First-principles data

BST50 (No. 123), applied [110]–[001] shear of +2.25% by DFT-PBE (remark: doubtful) → harmonic mean of the directional hole effective masses 1.207 m_e